WO3 (space group R3c) by r2SCAN+rVV10 => magnetic moment 0.00 μB/atom
Th5Tc3 (space group P63/mcm) by DFT (PBEsol) => magnetic moment 0.00 μB/atom